When Ba$_2$Cl$_3$I in Cm, No. 8 is calculated with DD-r2SCANH, the theoretical bandgap energy is 6.65 eV. When NiZn2Al6 in P-62m is calculated with DFT-PBEsol, the theoretical bandgap energy is 0.00 eV. In experiments on BaSnO3 (perovskite, Pm-3m), the band gap is 3.1 eV. We ran DD-r2SCANH on barium stannate in R$\bar{3}$c, No. 167 and found that its theoretical bandgap energy is 3.72 eV. When Al$_2$AsBi in I$\bar{4}$2d, No. 122 is calculated with DFT-HSE06, the theoretical bandgap energy is 1.35 eV. We ran DD-r2SCANH on Al$_3$As$_5$GaIn in Imm2, No. 44 and found that its theoretical bandgap energy is 2.01 eV. When Si (Fd-3m) is measured, the band gap is 1.12 eV (diamond structure). When diamond cubic Si in Fd-3m is calculated with HISS, the theoretical bandgap energy is 1.40 eV. When HgS$_2$Zn in I$\bar{4}$2d, No. 122 is calculated with CAM-B3LYP, the theoretical bandgap energy is 4.15 eV. We ran HSE12 on HgPbS$_2$ in P3m1, No. 156 and found that its theoretical bandgap energy is 1.54 eV. When F$_2$InLuO$_2$ in Pc, No. 7 is calculated with r2SCAN50+SOC, the theoretical bandgap energy is 6.92 eV. We ran DFT-HSE06 on AlBNP in Pmc2$_1$, No. 26 and found that its theoretical bandgap energy is 1.65 eV. When AsCdISr in R$\bar{3}$m, No. 166 (+2% biaxial strain in the (0001) plane, other dimensions held) is calculated with HSE06+D3(BJ), the theoretical bandgap energy is 1.35 eV. When Al$_3$PSb$_2$ in P3m1, No. 156 is calculated with HISS+SOC, the theoretical bandgap energy is 1.14 eV. When Br$_5$K$_3$Na$_2$ in C2/m, No. 12 is calculated with DFT-HSE06, the theoretical bandgap energy is 5.40 eV. When AsMn$_3$Ni in P$\bar{4}$m2, No. 115 is calculated with DFT-HSE06, the theoretical bandgap energy is 0.00 eV. We ran DFT-HSE06 on BaFGeSc in P4/nmm, No. 129 and found that its theoretical bandgap energy is 1.38 eV. We ran DFT-r2SCAN on Al$_6$AsP$_3$Sb$_2$ in P3m1, No. 156 (+1% uniaxial strain along [0001], other dimensions held) and found that its theoretical bandgap energy is 0.54 eV.